Calculated properties

HSE06 run on Cd₃Hg₂S₈Zn₃ (P3m1, #156), (0001) plane strained biaxially by -2% finished: theoretical band gap = 1.54 eV
MS2 run on K3SbSe3 (R3m), on the lattice of K3SbTe3 finished: theoretical band gap = 2.43 eV
HSE06 run on MgPbSe₃Sn (Imm2, #44) finished: theoretical band gap = 0.76 eV
HSEsol run on HfO₈TiZr₂ (I4̄2m, #121), (001) plane strained biaxially by +2% finished: theoretical band gap = 5.08 eV